First-principles data

| Formula | Space group | Method | Net magnetic moment [μB per atom] |
|---|---|---|---|
| Ta2FeRh | P4/mmm | r²SCAN | 0.06 |
| Co$_{2}$Hf$_{2}$Si | No. 65 | r²SCAN | 0.00 |
| CoCr$_{2}$V$_{8}$ | No. 12 | r²SCAN | 0.00 |
| InZrCo$_{2}$ | No. 194 | r²SCAN | 0.00 |
| Ni$_{17}$Co$_{12}$ | No. 217 | r²SCAN | 1.18 |
| Sc6Fe | Pnma | r²SCAN | 0.00 |
| CoYbRbO$_{3}$ | No. 63 | r2SCAN+U | 0.00 |
| AlNi$_{6}$Co | No. 123 | r²SCAN | 0.66 |
| RhFeLa$_{2}$Si$_{4}$ | No. 38 | r²SCAN | 0.00 |
| Pa$_{2}$Rb$_{3}$S$_{5}$Br$_{2}$ | No. 139 | r2SCAN+rVV10 | 0.00 |
| OsNiRaO$_{6}$ | No. 149 | r2SCAN+U | 0.00 |
| PdNiRb$_{2}$Cl$_{6}$ | No. 225 | r2SCAN+U | 0.00 |
| ScEuAs | No. 139 | r²SCAN | 2.70 |
| ScSr$_{2}$TeO$_{6}$ | No. 148 | r²SCAN | 0.00 |
| RbCo2O4 | Pmmn | r2SCAN+U | 0.00 |
| EuCa$_{3}$Cl$_{4}$F$_{4}$ | No. 99 | r²SCAN | 0.58 |